{"compound": "Ca24Mg7PtO32", "space_group": "C2/m", "method": "PBE0", "formation energy [eV per atom]": -2.81}
{"compound": "ZrTi8Si15O48", "space_group": "P1", "method": "r2SCANh", "formation energy [eV per atom]": -3.14}
{"compound": "Sc2Hf3Ir3Cu2Sn2Sb3", "space_group": "P3m1", "method": "r2SCAN meta-GGA", "volume [Å³ per atom]": 20.2}
{"compound": "Ti5Sb6", "space_group": "P-31c", "method": "r2SCAN meta-GGA", "volume [Å³ per atom]": 23.3}
{"compound": "BaPa2O6", "space_group": "C2/m", "system": "element: O", "method": "r2SCAN meta-GGA", "energy of a vacancy of O in a face [eV]": 4.57}
{"compound": "digallium tritelluride (Ga2Te3)", "space_group": "P6_1", "method": "r2SCAN+rVV10", "formation energy [eV per atom]": -0.37, "expt.": "Ga2Te3 (α, F-43m): formation enthalpy -239 kJ/mol"}
{"compound": "MgCd8TeS8", "space_group": "P-31m", "method": "r2SCAN meta-GGA", "volume [Å³ per atom]": 20.9}
{"compound": "MgNi2Ge2", "space_group": "P-3m1", "method": "HSE06 hybrid DFT", "volume [Å³ per atom]": 14.5}